formula & symmetry & case & theory & remark & result \\
\hline
hydroxylated m-HfO$_{2}$($\bar{1}$11) slab with 2.3 singly coordinated and 2.3 bridge-bonded OH groups per nm² of surface & - & C atom (bonded to O and 2 C; one of 2 alike) of intact adsorbed 2,2,6,6-tetramethyl-3,5-heptanedione (enol), coverage 0.57 per nm² & r2SCAN ΔSCF on r2SCAN+rVV10 geometries & not checked against measurements; at best metastable, as a reacted form is lower; less sure, as electrons probably drifted into a level that the hole pulls down & core-level C 1s binding-energy shift (relative to C bonded to O and 2 C in gaseous Hthd, a mean over 2 such atoms) 0.20 eV; final-state (screening) part of the C 1s shift (relative to C bonded to O and 2 C in gaseous Hthd, a mean over 2 such atoms) -1.20 eV \\
gas-phase dissociative ionization e⁻ + P(NEt2)2(OH) → P(NEt2)(OH) + NEt2⁺ (rearranged) + 2 e⁻ & - & - & r2SCAN-D4//ωB97X-D3(BJ) & not checked against measurements & thermochemical onset at 0 K 7.96 eV \\
Si$_{0.5}$Ge$_{0.5}$(100)-(2×1):H (one H per dimer atom) & - & etch step (*Si)Ge(OH)3 + H2O(g) → *SiH + Ge(OH)4(g) (H2O breaking the last Ge-Si back bond; once the site has reacted with 2 H2O), at the Ge that starts bonded to O at 1.78, O at 1.79, O at 1.80 and Si at 2.39 Å, whose 2.39 Å bond breaks, 1.22 nm² cell & r2SCAN+rVV10 & this method missed its lab check on barriers; a lower path may exist; may include the relief of strain in an etched pit; one random arrangement of the alloy & ΔE‡_rev (adsorbed products → TS) 1.95 eV \\
HfSiO4 & I41/amd & Bi on Hf's site, net spin 1 μB at charge 0 and 0 μB at charge -1 & r2SCAN + one-dimensional multiphonon theory with HSE06 coupling & other routes probably dominate; such values missed their lab check badly, and real capture can be far faster & hole capture cross-section σ$_{p}$ at 300 K via direct multiphonon emission, defect charge q = -1 before capture 1e-18 cm² \\
W2C & P-31m & interstitial O, most stable site, O next to 4 W and 3 C, O taken from H2O with release of H2 & r2SCAN+rVV10 on rescaled r2SCAN geometries & not checked against measurements & solution energy without ZPE correction 1.90 eV; zero-point-corrected dissolution energy (zero-point term from r²SCAN) 1.69 eV \\
Ni & Fm-3m & in tension along [111], other stresses relaxed & DFT-r2SCAN & not checked against measurements; in PBEsol an instability sets in before the peak & critical engineering strain ε$_{c}$ at peak tensile stress 25 % \\
the reaction CH2NH2* → CH2NH* + H* on Al/Cu-terminated η2-CuAl(001) (axes b < c < a) & - & - & r2SCAN+rVV10//rev-vdW-DF2 & not checked against measurements & energy change of the surface reaction, each species adsorbed on its own 0.40 eV \\
rutile SnO2 & P42/mnm & Hf on Sn's site next to a vacancy of Sn, in the lowest form on its migration path & DFT-HSE06 & depends on the cell's size; not checked against measurements & P$_{min}$ (q = -4, E$_{F}$ at VBM), lowest principal value of the elastic dipole tensor P$_{ij}$ (P > 0 for expansion) 15.4 eV; middle eigenvalue of the elastic dipole tensor, charge state -4, E$_{F}$ at the valence band maximum (positive for lattice expansion) 19.1 eV; P$_{1}$ in the -4 charge state for E$_{F}$ = E$_{v}$ (elastic dipole principal values ordered P$_{1}$ ≥ P$_{2}$ ≥ P$_{3}$, positive for dilatation of the crystal) 19.9 eV \\
tungsten carbide (WC) & P$\bar{6}$m2 & P interstitial, P takes a site of C and pushes that atom out, under 1 bar each of PH3 and H2, if no compound forms & DFT-r2SCAN & not checked against measurements; the small cell strains the interstitial, raising its energy & base-10 logarithm of the solid solubility of phosphorus at 100 °C in atoms per matrix atom -79.9; base-10 logarithm of the solid solubility of phosphorus at 400 °C in atoms per matrix atom -44.0; base-10 logarithm of the solid solubility of phosphorus at 800 °C in atoms per matrix atom -27.2 \\
an extra Ru atom in amorphous GeSe & - & charge +3, Fermi level at mid-gap, mean over cells' lowest sites & DFT-r2SCAN & not checked against measurements; a learned potential made the glass; charge or spin leaves the guest in some cells & solution energy relative to bulk Ru 0.50 eV; solution energy with a gas-phase Ru atom as reference -5.77 eV \\
a free-standing (011) film of 8 cation layers cut from polar orthorhombic (Pca21) Hf0.5Zr0.5O2 & - & polar axis c, Hf and Zr in alternate planes, with 1 × (O replaced by NH) on each face per 37 Å² cell & HSE06 on r2SCAN+rVV10 geometries & not checked against measurements; the bare film is only metastable; it may have no barrier to the lower form; sensitive to the arrangement of H; only metastable & ionisation potential shift relative to the clean slab (measured from the bulk valence band maximum, averaged over the two faces) -0.11 eV \\
ScF3(100) at its fivefold site & - & ligand transfer F* + SiHCl(CH3)2 → Cl* + SiHF(CH3)2, which hands Cl to a top Sc atom (originally bonded to 5 F), 1.62 nm² cell & r2SCAN+rVV10 & not checked against measurements & energy of adsorption before the reaction step (negative if bound) -1.03 eV; E$_{rxn}$, isolated reactants to isolated products -0.35 eV; energy of the adsorbed product state with respect to the separated reactants -1.09 eV; reaction energy of the product desorption step 0.74 eV \\
OH-covered β-Ga$_{2}$O$_{3}$(010) (terminal hydroxyl density 5.8 nm⁻², bridging hydroxyl density 5.8 nm⁻²) & - & surface O atom (bonded to 2 Ga, and to Ga of the adsorbate; 1.8 Å below the adsorbate-free surface's top heavy atom) beside the adsorbed product of the step O-GaMe2* + H2O → O-GaMe(OH)* + CH4 (earlier: GaMe3 binds at O-H and loses Me as CH4), coverage 0.73 per nm² & r2SCAN ΔSCF on r2SCAN+rVV10 geometries & its lab check passed, but had no case like this; the product may have lower forms & O 1s BE (vs. E$_{vac}$ of the adsorbate-free surface, one-point calibration to experiment) 536.07 eV; O 1s binding energy shift relative to the substrate peak 0.33 eV; initial-state contribution to the substrate-referenced oxygen 1s binding-energy shift 0.17 eV; relaxation contribution to the O 1s chemical shift with respect to the substrate peak 0.16 eV \\
clean GaAs(110) & - & surface Ga atom (bonded to 3 As, and to Si of the adsorbate; 0.2 Å below the adsorbate-free surface's top heavy atom) beside the adsorbed product of the step Si2Cl6 → SiCl3* + SiCl3* (SiCl3 = trichlorosilyl), coverage 0.74 per nm² & r2SCAN ΔSCF on r2SCAN+rVV10 geometries & its lab check passed, but had no case like this; the product may have lower forms & Ga 2p3/2 binding energy shift relative to the substrate peak 0.04 eV; initial-state contribution to the substrate-referenced gallium 2p3/2 binding-energy shift -0.06 eV; relaxation contribution to the Ga 2p3/2 chemical shift with respect to the substrate peak 0.10 eV \\
O vacancy defect near the interface of an amorphous Al$_{2}$O$_{3}$ film with a β-Ga$_{2}$O$_{3}$($\bar{2}$01) substrate & - & 3.3 Å into the β-Ga2O3 from interface 1, total charge +2, reaction: H in the O vacancy + H on a nearby anion → the vacancy + H2 & r2SCAN + harmonic transition-state theory & one path at one site in one model; only H's modes are counted; no tunnelling; not checked against measurements & KIE (k$_{H}$/k$_{D}$) of the forward reaction at 125 °C 3.3; KIE (k$_{H}$/k$_{D}$) of the forward reaction at 400 °C 2.1; hydrogen/deuterium rate ratio of the back reaction at 125 °C 2.2; hydrogen/deuterium rate ratio of the back reaction at 400 °C 2.1 \\
diamond (carbon) & - & Pd at a substitutional site, charge +1, spin 1/2, about C3v symmetry, nucleus: C with 4 C at 1.49 to 1.56 Å and 1 Pd at 2.51 Å, 1.49 Å from the atom with the most spin, mean of 3 alike & DFT-HSE06 & - & smallest-magnitude principal value of the ¹³C hyperfine tensor -18.5 MHz; principal ¹³C hyperfine coupling constant of intermediate magnitude -20.8 MHz; ¹³C hyperfine principal value A$_{zz}$ (largest in magnitude) -22.3 MHz; part of the ¹³C hyperfine constant a$_{iso}$ due to core-electron spin polarization 2.18 MHz \\